compound, system, functional, remark, initial-state O 1s core-level binding energy shift relative to the O average in the defect-free film [eV], defect-induced initial-state shift in the O 1s binding energy of the same atom [eV]
reduced-density amorphous InGaZnO4 (ρ = 5.24 g cm⁻³), "O atom (bonded to 2 Ga and 1 Zn; 2.59 Å from the defect) at an O vacancy holding one H (charge -1; as H on metal; the missing O was bonded to 2 Ga and 1 Zn; nearest metals Ga at 1.7 Å, Ga at 1.8 Å, Zn at 3.1 Å, Zn at 3.3 Å and In at 3.4 Å)", r2SCAN, "not checked against measurements; a learned potential made the glass; metals trap two of the electrons, and in HSE06 such forms are almost never as stable as charge +1; without the cell's charged background, about 0.2 eV higher per unit of positive charge; with the core hole its sign may differ", 0.46, 0.36